Simulation summary

ordered Mg0.5Zn0.5O (space group P3m1); SevenNet-0 (machine-learned potential); energy relative to the Pmc21 ordering -5.069 meV atom⁻¹
InGaAsP (space group Pm); GGA-PBE; energy relative to the Pmc21 ordering 13.06 meV atom⁻¹
ordered CdS0.5Se0.5 (space group P3m1); r2SCAN meta-GGA (remark: doubtful: it includes the strain energy of another functional's geometry); energy relative to the Pmc21 ordering 4.070 meV atom⁻¹
Hg2SSe (space group Pmn21); PBE+D3(BJ) (remark: doubtful: it includes the strain energy of another functional's geometry); energy relative to the Pmc21 ordering 0.921 meV atom⁻¹